Simulation summary

| Formula | Space group | System | Functional | Result |
|---|---|---|---|---|
| Li2AlBS4 | I-4 | Si substituting for B, 1 in 8 | HSE | calculated largest gap near EF 3.509 eV; calculated E_gap (HOMO-LUMO) 0.435 eV; largest on-site spin moment 0.231 μ_B |
| Cs2AgF5 | P4/mmm | - | r²SCAN | cell length a 6.130 angstrom; unit cell dimension c 4.756 angstrom |
| magnesium zirconium antimonide MgZrSb₂ | P3̄m1, #164 | - | GGA-PBEsol | lowest ω_opt(Γ) (< 0 if imaginary) 117.9 cm-1 |
| Ba4N2FBr | R-3m | P substituting for N, 1 in 8 | RS-DDH | calculated largest gap near EF 2.253 eV; calculated E_gap (HOMO-LUMO) 2.253 eV |